Within binary-encounter-Bethe (BEB) theory on Hartree-Fock orbitals with an ωB97M-V threshold, gaseous CF2BrI (name: bromodifluoroiodomethane) (remark: not checked against measurements) is found to have a total electron-impact ionization cross section Q_ion(12 eV) of 0.534 Å², a total electron-impact ionization cross section Q_ion(15 eV) of 2.15 Å², a total electron-impact ionization cross section Q_ion(20 eV) of 4.59 Å², a total electron-impact ionization cross section Q_ion(30 eV) of 8.00 Å², a total electron-impact ionization cross section Q_ion(50 eV) of 10.8 Å² and a total electron-impact ionization cross section Q_ion(70 eV) of 11.4 Å².
The reaction I* + H* → HI(g) (recombinative desorption) at two top atoms that surface each other across a trough (Si-I and Si-H) on otherwise H-covered Si(110) (1.25 nm² cell) was studied in rev-vdW-DF2//r2SCAN+rVV10 (remark: not checked against measurements), where its energy change of reaction, final state = separated products equals 3.11 eV.
Within harmonic transition-state theory on r2SCAN+rVV10//rev-vdW-DF2, the surface step MoH2* + H* ⟶ MoH* + H2* on tetragonal MoSi2(112) terminated by Si (remark: the same calculation in rev-vdW-DF2 missed its lab check on barriers; probably too high; only an estimate, as no saddle converged) is found to have a lg(kf/s⁻¹) at 200 °C, site-normalised, unit coverages of 3.7, a lg(kf/s⁻¹) at 300 °C, site-normalised, unit coverages of 6.0, a lg(kf/s⁻¹) at 400 °C, site-normalised, unit coverages of 7.5 and a log₁₀(k_−1/s⁻¹), reverse step, per site with θ = 1 for each reacting adsorbate, T = 300 °C of 12.4.
Within LAK, C replacing O in the TaN(001) / a-HfO2 / TaN(001) stack with 4.8 O atoms per nm² in excess (N = 8.0×10¹³ cm⁻², 2.0 Å from the electrode's outermost plane at interface 1, site with 2 Hf and 1 Ta bonds) (remark: one site in one model; only its sign was checked against measurements) is found to have a ΔSBH for electrons (positive = increase in effective work function) of 0.07 eV.
SiMe3(NMe2) adsorbed on fluorinated monoclinic HfO2(-111), with 18.3 F per nm² (not dissociated, surface concentration 0.76E14 cm-2) was studied in r2SCAN+rVV10 (remark: the surface is metastable, as it has a lower form; a bond of the surface opens), where its Bader net charge on the adsorbed molecule or its fragments equals 0.22 e and its adsorption-induced vacuum level shift equals -2.15 eV.
the decomposition of surface-bound SiCl2 to surface-bound SiCl and chlorine adatom on Mo(110) was studied in r2SCAN+rVV10//rev-vdW-DF2 (remark: not checked against measurements), where its surface reaction energy ΔE, each adsorbate in its own cell equals -1.50 eV.
the gas-phase ion-pair formation e⁻ + AsO2I → AsOI⁺ + O⁻ + e⁻ was studied in r2SCAN-D4//ωB97X-D3(BJ) (remark: not checked against measurements), where its 0 K thermochemical threshold energy equals 11.20 eV.
the reaction CH2(a) → CH(a) + H(a) on IrSi(011), Si termination, b < a < c axis convention was studied in harmonic transition-state theory on RPBE//rev-vdW-DF2, where its log10 of the forward rate constant in s⁻¹ at 200 °C equals 0.8, its log10 of the forward rate constant in s⁻¹ at 300 °C equals 2.9, its log10 of the forward rate constant in s⁻¹ at 400 °C equals 4.5 and its log₁₀(k_−1/s⁻¹), reverse step, per site with θ = 1 for each reacting adsorbate, T = 300 °C equals 9.3.